C_O with added H near the a-Al2O3/a-InGa3Zn2O8 interface, 1.0 Å from interface 1 on the amorphous InGa3Zn2O8 side by HSE (remark: one site in one model; shallow levels aren't counted; the passivant doesn't stay bonded at the defect; includes a wider rearrangement of the stack; its depth differs with its charge) => stable charge state across the a-InGa3Zn2O8 band gap 7 e